Calculated properties

crystal, space group, theory, C11 [GPa], C12 [GPa], C13 [GPa], C22 [GPa], C23 [GPa], C33 [GPa]
K3MnO3, P2_1/c, r²SCAN+U, 62.7, 28.8, 39.0, 65.6, 23.8, 71.1